Simulation summary

[rev-vdW-DF2] loss of one H atom from adsorbed H2O2 to the W(110) surface, leaving OOH* and H* (remark: this method missed its lab check; probably too high; only an estimate, as no saddle converged; a reactant or product has no intact minimum): energy of the transition state relative to the gas-phase reactant = -1.58 eV
[r²SCAN + Boltzmann transport with a constant mean free path] AgCd (Pm-3m), r2SCAN structure (remark: not checked against measurements; the lattice has imaginary phonons at 295 K in one or more functionals): transverse orbital magnetoresistance Δρ/ρ (averaged over three axes, with field times mean free path at 100 T nm) = 0.75 %, transverse orbital magnetoresistance Δρ/ρ (averaged over three axes, with field times mean free path at 1000 T nm) = 18 %, longitudinal orbital magnetoresistance Δρ/ρ (averaged over three axes, with field times mean free path at 100 T nm) = 0.19 %, longitudinal orbital magnetoresistance Δρ/ρ (averaged over three axes, with field times mean free path at 1000 T nm) = 6.7 %
[r²SCAN] monoclinic IGZO (InGaZnO4) (No. 10), vacancy–hydrogen defect pair (V_O–H_i), row-ordered Ga/Zn, charge state +1, Cs symmetry: bond length H-Ga (at the defect, 84-site cell, one k-point) = 1.787 Å, net spin moment = 0 μB
[rev-vdW-DF2] the reaction NH* → H* + N* on Mo(321) (remark: this method missed its lab check): activation barrier from the adsorbed reactant = 0.97 eV
[HSE06-D3(BJ)//r²SCAN+rVV10] α-AlF3(01-12) (CN = 5 site), reaction Al* + 3 F* + H(Me2amd)(g) → Al vacancy + AlF2(Me2amd)(g) + HF(g) (Me2amd = N,N'-dimethylacetamidinate) at a top Al atom (originally bonded to 5 F), surface area of 1.92 nm² per cell (remark: r2SCAN+rVV10 missed its lab check on which materials etch): overall reaction energy per atom removed = 4.75 eV
[HSE06 (partly with r²SCAN force constants) + T-matrix and Boltzmann transport] monoclinic gallium oxide, iron incorporated on the gallium sublattice (Fe_Ga), octahedral Ga site, charge +2, 3 unpaired electrons, no free-carrier scattering, 1e20 defects/cm³, averaged over directions (remark: the same calculation in r2SCAN missed its lab check on dopants that give free carriers; the defect's scattering is probably a little low; leaves out scattering by the defect's spin or reorientation; the change in the bonds probably reaches beyond the atoms calculated): lattice thermal conductivity at 300 K (with only the defect's force-constant change) = 14.5 W/(m K)
[optB88-vdW//rev-vdW-DF2] SiH3 adlayer on the Ru(0001) surface, in-plane cell area 1.02 nm² (remark: at best metastable in rev-vdW-DF2): mean formation energy per adsorbate (2.0 per nm², against SiH4(g) and H2(g)) = -2.35 eV, mean formation energy per adsorbate (2.9 per nm², against SiH4(g) and H2(g)) = -2.26 eV, mean formation energy per adsorbate (3.9 per nm², against SiH4(g) and H2(g)) = -2.22 eV, mean formation energy per adsorbate (4.9 per nm², against SiH4(g) and H2(g)) = -2.16 eV
[ωB97M-V/SMD//B3LYP-D4] Ge-H hydrolysis of Ge(GeH3)2(OH)-H by H2O (Ge cluster model, aqueous), extra explicit H2O: 3, medium: pure water, mechanism: direct with no adduct (remark: this method missed its lab check; the change with temperature is unreliable; ωB97M-V's barriers for Ge and SiGe are far above those from measured etch rates): Gibbs energy barrier at 80 °C (largest rise from the reactants or any minimum reached first) = 170.3 kJ/mol, log10 of the Eyring rate per bond in s⁻¹ (80 °C, in pure water) = -12.3, Gibbs energy barrier at 160 °C (largest rise from the reactants or any minimum reached first) = 184.2 kJ/mol, log10 of the Eyring rate per bond in s⁻¹ (160 °C, in pure water) = -9.3
[r²SCAN] InAs (F-43m) with 6.25% of the As atoms replaced by S (1.1×10²¹ cm⁻³), without spin-orbit coupling, r2SCAN+rVV10 cell size and shape kept as before doping, periodically spaced neutral dopants (remark: not checked against measurements): number of free electrons per dopant = 1
[PBEsol] S diffusion in fcc Ag (bulk) (remark: the same calculation in r2SCAN missed its lab check): energy of the substitutional S above the most stable state of S there = 0.00 eV, energy of the pair of substitutional S and a vacancy on Ag sites above the most stable state of S there = 0.77 eV, energy of the S interstitial or interstitialcy above the most stable state of S there = 1.69 eV
[r²SCAN+rVV10] zinc-substituted zincblende Al0.75Sc0.25N with a cation-site dopant fraction of 6.25% balanced by vacancies at 2.08% of the nitrogen positions, fully relaxed, single Al33Sc12Zn3N47 SQS: effective coordination number of Al = 4.0, mean bond length of Al = 1.906 Å, effective coordination number of Sc = 3.8, mean bond length of Sc = 2.057 Å, effective coordination number of Zn = 3.3, mean bond length of Zn = 1.974 Å
[HSE06 on r²SCAN+rVV10 geometries] tetragonal (P42/nmc) ZrO2 with La on 6.25% of the cation sites and Ta on 6.25% of the cation sites, stress-free, one quasi-random Zr28La2Ta2O64 cell (remark: not checked against measurements): computed band gap (counting any defect levels) = 5.46 eV
[PBEsol on rescaled r²SCAN geometries] Ni2Si (Pnma), free-standing 0.49 nm thick (100) film, 12 atomic layers, both faces Ni-terminated and cut 0.63 Å above the next Ni layer, 300 K, current along [001] (remark: not checked against measurements): ballistic conductance per width (Fermi level shifted by -0.2 eV) = 5.18 G₀/nm, ballistic conductance per width (Fermi level shifted by -0.1 eV) = 4.31 G₀/nm, ballistic conductance per width (Fermi level shifted by +0.1 eV) = 4.31 G₀/nm, ballistic conductance per width (Fermi level shifted by +0.2 eV) = 4.31 G₀/nm
[r²SCAN+rVV10//rev-vdW-DF2] reaction TiCpCl* → TiCl* + (Cp)* on Al-terminated γ-TiAl(110) (remark: the same calculation in rev-vdW-DF2 missed its lab check; the energy of spin polarization is rev-vdW-DF2's; the saddle has no imaginary mode on a rigid slab; the slab's lower magnetic state isn't used): activation barrier from the adsorbed reactant = 1.94 eV
[r²SCAN-D4//ωB97X-D3(BJ)] gas-phase dissociative electron attachment e⁻ + Si(OH)(OEt)3 → Si(OH)(OEt)2⁻ + OEt (remark: not checked against measurements; a structure keeps a stray imaginary mode): thermochemical threshold energy at 0 K = 3.72 eV
[r²SCAN+rVV10] borophosphosilicate glass with three B and two P to 14 Si (modelled as Si28B6P4O75), reaction B-O + HCl → B-Cl + H-O of one molecule with one B-O bond, at one 1.37 Å bond picked for a low transition state, with the attacked B bonded to 3 O, and the leaving O to 1 B and 1 Si at an angle of 118° to the bond (remark: the glass is a bond-switching model; the attacked bond doesn't fully break): zero-point correction to the transition-state energy (relative to the free gas and the empty glass) = 0.03 eV, zero-point correction to the reaction energy (from the free gas and the empty glass) = 0.13 eV